Computed values

Measurements on Ta2O5 (phase not stated) find a formation enthalpy of -2091.6 kJ/mol (298 K). According to RPA@r2SCAN, orthorhombic Ta$_2$O$_5$ in #65 has a formation energy of -2.97 eV per atom. According to DFT (PBEsol), tetragonal CdMg$_3$O$_4$ in #115 has a formation energy of -2.21 eV per atom.